With DFT-r2SCAN, we obtain for the (100) surface of Ta8Nb5 [P-1] (10.5 Å film) a mean distance to the nearest neighbour of 2.728 Å, a distance between the film's outermost nuclei of 9.522 Å and a shortest distance between two atoms of 2.568 Å.